DFT results

Task: estimate the r2SCAN+rVV10 result for one CH4 molecule in SiO₂ glass (at one cell's bottleneck, in a ring of 9 Si and 9 O atoms, centred 2.59 Å from the nearest atom of the undisturbed glass, closest contact H to O 2.31 Å) (remark: a learned potential made the glass).
Answer: length of the hop over the barrier 3.6 Å, largest net move of an atom of the glass in the hop over the barrier 0.2 Å, barrier of that single hop from its shallower side (at coarser settings) 0.16 eV and barrier of that single hop from its deeper side (at coarser settings) 0.45 eV

Q: What does HSE06-D3(BJ) on r2SCAN+rVV10 geometries give for the ML PtSe₂/ML Ga₂S₃ vdW heterostructure (Ga₂S₃ in the polar α-In₂Se₃ phase) (1×1 on 1×1 cells, the polar layer strained to fit, as the polar layer's dipole switches from away from PtSe2 to toward it) (remark: not checked against measurements)?
A: The change in energy is 1.79 meV/Å² and the change in the electrostatic potential step (vacuum above minus below) is 3.070 V.

Q: What does r2SCAN give for a suspended (101̄0)-oriented film, 1.12 nm in thickness, of hexagonal MoP (No. 187) (8 atomic layers, unlike faces with the top one P-terminated, with 9.7 N atoms/nm² adsorbed in an ordered layer on the top face) (remark: the adsorbed layer is unstable against desorbing as molecules)?
A: The density of states at the Fermi level (per atom of the conductor) is 0.453 states/(eV atom).

Q: What does transition-state theory on rev-vdW-DF2//r2SCAN+rVV10 give for the reaction HfCp(NMe2)3 → C11H22HfN3* + H* (by C-H scission; HfCp(NMe2)3 = (cyclopentadienyl)tris(dimethylamido)hafnium) at a full inhibitor layer of acetic acid (bound by AcOH → C2H3O2* + ½ H2; 7.6 per nm²), less one molecule per cell, on bare Ru(0001) (1.57 nm² cell, gas at 10 Pa) (remark: not checked against measurements; with estimated vibrations)?
A: The Arrhenius activation energy of the reaction from the adsorbed state (250 °C) is 1.34 eV, the log10 of the rate constant of the reaction from the adsorbed state in s⁻¹ (250 °C) is -4.6 and the log10 of the reaction probability per collision (250 °C) is -19.6.